Computed values

formula	case	theory	remark	result
amorphous HfO₂ film surface with an areal OH density of 6.7/nm²	reaction O-H* + Hf(NMe2)4 → O-Hf(NMe2)3* + HNMe2 (Hf(NMe2)4 = tetrakis(dimethylamido)hafnium) at a full inhibitor layer of (diethylamino)trimethylsilane (bound by SiMe3(NEt2) + H* → SiC3H9* + C4H11N; 2.5 per nm²), 10 Pa gas pressure, 1.19 nm² cell	transition-state theory on ωB97M-V//r2SCAN+rVV10	not checked against measurements; one patch of a glass that a learned potential made; the top may be a constrained point on the way into the layer; with estimated vibrations	Arrhenius activation energy at 250 °C, relative to the adsorbed state 1.62 eV; log10 of the rate constant from the adsorbed state in s⁻¹ at 250 °C -5.7; lg of the reactive collision probability at the surface at 250 °C -16.1
(111) face of TiN with a complete NH adlayer in the bulk-continuation nitrogen sites	reaction N-H* + MoCl5 → N-MoCl4* + HCl, 10 Pa gas pressure, 0.93 nm² cell	transition-state theory on optB88-vdW//r2SCAN+rVV10	r2SCAN+rVV10 missed its lab check on sticking probabilities; a lower path may exist; crowded by its periodic images; the adsorbed molecule is an ion	Arrhenius activation energy at 250 °C, relative to the adsorbed state 1.45 eV; log10 of the rate constant from the adsorbed state in s⁻¹ at 250 °C -2.2
β-Si₃N₄(0001) slab with surface densities of 6.0 nm⁻² for Cl and 6.0 nm⁻² for NH	reaction Cl* + SiMe3(NMe2) → NMe2* + SiMe3Cl (SiMe3(NMe2) = (dimethylamino)trimethylsilane), 10 Pa gas pressure, 1.50 nm² cell	transition-state theory on HSE06-D3(BJ)//r2SCAN+rVV10	r2SCAN+rVV10 missed its lab check on sticking probabilities; the saddle covers only part of the step	Arrhenius activation energy at 250 °C, relative to the adsorbed state 3.86 eV; log10 of the rate constant from the adsorbed state in s⁻¹ at 250 °C -29.3; log10(k_−1/s⁻¹) for the reverse step at 250 °C -29.1; lg of the reactive collision probability at the surface at 250 °C -42.0
bare (111) face of copper	reaction BuCN → C5H8N* + H* (by C-H scission; BuCN = pentanenitrile), 10 Pa gas pressure, 0.88 nm² cell	transition-state theory on rev-vdW-DF2//r2SCAN+rVV10	this method missed its lab check on sticking probabilities	Arrhenius activation energy at 250 °C, relative to the adsorbed state 1.06 eV; log10 of the rate constant from the adsorbed state in s⁻¹ at 250 °C 3.0; log10(k_−1/s⁻¹) for the reverse step at 250 °C 9.6; lg of the reactive collision probability at the surface at 250 °C -8.2
amorphous WO3 with 4.1 OH per nm² (a model of tungsten's native oxide)	reaction [C4H9S]* + MoO2Cl2 → Cl* + [C4H9S]MoO2Cl at a full inhibitor layer of butanethiol (bound by BuSH + OH* → C4H9S* + H2O; 4.1 per nm²), 1.46 nm² cell, gas at 10 Pa	transition-state theory on r2SCAN+rVV10	not checked against measurements; from a constrained structure, not a true saddle; one patch of a glass that a learned potential made; with estimated vibrations	Arrhenius activation energy at 400 °C, relative to the adsorbed state 1.64 eV; log10(A / s⁻¹) for the reaction from the adsorbed state at 400 °C 13.2; log10 of the rate constant from the adsorbed state in s⁻¹ at 400 °C 1.0; log10(k_−1/s⁻¹) for the reverse step at 400 °C 3.4; lg of the reactive collision probability at the surface at 400 °C -11.1
amorphous SiO₂ film surface with an areal OH density of 4.1/nm²	reaction [C5H9O2]* + Mo(CO)6 → [C5H9O2]Mo(CO)5* + CO at a full inhibitor layer of pivalic acid (bound by tBuCOOH + OH* → C5H9O2* + H2O; 2.8 per nm²), less one molecule per cell,, 10 Pa gas pressure, 1.45 nm² cell	transition-state theory on rev-vdW-DF2//r2SCAN+rVV10	not checked against measurements; an unconfirmed saddle; one patch of a glass that a learned potential made; the slab has a lower form; with estimated vibrations	Arrhenius activation energy at 250 °C, relative to the adsorbed state 1.33 eV; log10 of the rate constant from the adsorbed state in s⁻¹ at 250 °C -0.1; log10(k_−1/s⁻¹) for the reverse step at 250 °C 9.2; lg of the reactive collision probability at the surface at 250 °C -12.1
bare (0001) face of ruthenium	reaction Hf(NMe2)4 → C8H23HfN4* + H* (by C-H scission; Hf(NMe2)4 = tetrakis(dimethylamido)hafnium) at a full inhibitor layer of C6H6 (bound by C6H6 → C6H6*; 2.5 per nm²), less one molecule per cell,, 10 Pa gas pressure, 1.57 nm² cell	transition-state theory on r2SCAN+rVV10	not checked against measurements; an unconfirmed saddle; the inhibitors move aside, over an unknown barrier; with estimated vibrations	Arrhenius activation energy at 250 °C, relative to the adsorbed state 0.72 eV; log10(A / s⁻¹) for the reaction from the adsorbed state at 250 °C 13.1; log10 of the rate constant from the adsorbed state in s⁻¹ at 250 °C 6.2; lg of the reactive collision probability at the surface at 250 °C -6.1
hydroxylated m-ZrO₂(1̄11), bridging OH coverage 4.5 nm⁻²	reaction O-H* + HfCl4 → O-HfCl3* + HCl at a full inhibitor layer of acetylacetone (enol) (bound by Hacac + OH* → C5H7O2* + H2O; 3.0 per nm²), less one molecule per cell,, 10 Pa gas pressure, 1.33 nm² cell	transition-state theory on r2SCAN+rVV10	not checked against measurements; a lower path may exist; from a constrained structure, not a true saddle; the reference layer relaxed to a lower form; the top may be a constrained point on the way into the layer; with estimated vibrations	Arrhenius activation energy at 250 °C, relative to the adsorbed state 0.94 eV; log10(A / s⁻¹) for the reaction from the adsorbed state at 250 °C 13.5; log10 of the rate constant from the adsorbed state in s⁻¹ at 250 °C 4.4; lg of the reactive collision probability at the surface at 250 °C 0.0
amorphous TiO2 with 4.1 OH per nm²	reaction O-H* + MoCl5 → O-MoCl4* + HCl at a full inhibitor layer of 3-hexyne (bound by hexyne + H* → C6H11*; 2.7 per nm²), 1.46 nm² cell, gas at 10 Pa	transition-state theory on rev-vdW-DF2//r2SCAN+rVV10	not checked against measurements; from a constrained structure, not a true saddle; one patch of a glass that a learned potential made; with estimated vibrations	Arrhenius activation energy at 400 °C, relative to the adsorbed state 0.86 eV; log10 of the rate constant from the adsorbed state in s⁻¹ at 400 °C 6.8; lg of the reactive collision probability at the surface at 400 °C -7.6
amorphous Al₂O₃ film surface with an areal OH density of 7.2/nm²	reaction O-H* + MoCl5 → O-MoCl4* + HCl at a full inhibitor layer of methanesulfonic acid (bound by MeSO3H + OH* → CH3SO3* + H2O; 3.6 per nm²), less one molecule per cell,, 10 Pa gas pressure, 1.11 nm² cell	transition-state theory on optB88-vdW//r2SCAN+rVV10	not checked against measurements; one patch of a glass that a learned potential made; the slab has a lower form; with estimated vibrations	Arrhenius activation energy at 400 °C, relative to the adsorbed state 0.73 eV; log10 of the rate constant from the adsorbed state in s⁻¹ at 400 °C 7.7; lg of the reactive collision probability at the surface at 400 °C -0.8
bare W(110)	reaction Hf(NEtMe)4 → C12H31HfN4* + H* (by C-H scission; Hf(NEtMe)4 = tetrakis(ethylmethylamido)hafnium) at a full inhibitor layer of ethanol (bound by EtOH → C2H5O* + ½ H2; 6.7 per nm²), 1.48 nm² cell, gas at 10 Pa	transition-state theory on rev-vdW-DF2//r2SCAN+rVV10	not checked against measurements; an unconfirmed saddle; the inhibitors move aside, over an unknown barrier; with estimated vibrations	Arrhenius activation energy at 250 °C, relative to the adsorbed state 2.48 eV; log10 of the rate constant from the adsorbed state in s⁻¹ at 250 °C -14.5; log10(k_−1/s⁻¹) for the reverse step at 250 °C 2.5; lg of the reactive collision probability at the surface at 250 °C -29.7
bare Co(0001)	reaction MoCl5 → MoCl4* + Cl* at a full inhibitor layer of acetylacetone (enol) (bound by Hacac → C5H7O2* + ½ H2; 2.7 per nm²), less one molecule per cell,, 1.47 nm² cell, gas at 10 Pa	transition-state theory on r2SCAN+rVV10	not checked against measurements; with estimated vibrations	Arrhenius activation energy at 400 °C, relative to the adsorbed state 0.57 eV; log10(A / s⁻¹) for the reaction from the adsorbed state at 400 °C 13.2; log10 of the rate constant from the adsorbed state in s⁻¹ at 400 °C 8.9; log10(k_−1/s⁻¹) for the reverse step at 400 °C 11.2; log10 of the forward rate per site in s⁻¹ at 400 °C, ignoring the reverse reaction 4.1